* Zr3SiO8 in I-42m: r2SCAN meta-GGA energy of formation -3.54 eV per atom
* Ga3Ge2As3H4Cl4 in P3m1: HSE06 hybrid DFT calculated least direct gap 1.64 eV, calculated band gap with spin-orbit coupling 1.54 eV
* Y2Cu3Zn8Al6 in R-3m, (11-20)-oriented surface: DFT (PBEsol) surface energy 1.33 J/m²
* BiSbTe4 in Cm, temperature: 600, bands: hse06, carriers: electrons, doping: 19: strained cells' stresses (r²SCAN+rVV10) longitudinal modulus, as AMSET was given it 39 GPa